Computed values

Co (space group Fm-3m) by PBEsol → ΘD (elastic) 532.6 K [experimental value: Debye temperature 410 K (cubic)]
As3 Bi1 La4 Mg4 O2 (space group No. 38), on the lattice of Mg4La4BiSb3O2 by PBEsol → ΘD (elastic) 292.3 K
Ge1 Pt1 Zr1 (space group No. 62) by r2SCAN → ΘD (elastic) 356.7 K
Ir2NiSn (space group P4/mmm) by LDA → ΘD (elastic) 360.4 K
Ga3 Zr1 (space group No. 139) by r2SCAN → ΘD (elastic) 429.1 K
Au3 S1 Se3 V1 (space group No. 160) by r2SCAN → ΘD (elastic) 163.3 K
Ag1 Pt1 Ru6 (space group No. 10), on the lattice of CoAgRu6 by r2SCAN → ΘD (elastic) 475.8 K
As1 Ba1 P2 (space group No. 2) by HSE06 → ΘD (elastic) 261.8 K
Ag2 Se1 (space group No. 63) by PBEsol → ΘD (elastic) 135.3 K [experimental value: Ag2 Se1 (P212121): Debye temperature 141 K (298 K)]
Re1 Ta2 (space group No. 139) by r2SCAN → ΘD (elastic) 355.4 K
Hf2 Ru6 Sc3 Ta1 (space group No. 65) by PBEsol → ΘD (elastic) 391.2 K
B4 Ga1 P4 Sb1 (space group No. 44) by MACE-MPA-0 (machine-learned potential) → ΘD (elastic) 502.0 K
Na1 Ru1 S2 (space group No. 164) by PBEsol → ΘD (elastic) 337.2 K
Lu1 Na1 Te2 (space group No. 166) by PBEsol → ΘD (elastic) 192.9 K
Ba1 Ca2 O1 P2 Sr1 (space group No. 107) by r2SCAN → ΘD (elastic) 368.9 K
MgCdZn2Se4 (space group I-42m) by PBEsol → ΘD (elastic) 233.8 K